| Formula | Case | Method | Remark | Energy of the valence band top measured from the vacuum level above [eV] | Conduction band minimum relative to the top vacuum level [eV] |
|---|---|---|---|---|---|
| bilayer of α-In2Se3-type In2Te3 (fourfold side down) in AbBcA CbBaC stacking | sites lettered from the bottom, anions in capitals | optB86b-vdW | not checked against measurements; rough, as the gap is nearly or fully closed; a layer's own planes slip at some shifts, so it may keep its form only by symmetry | -5.597 | -5.561 |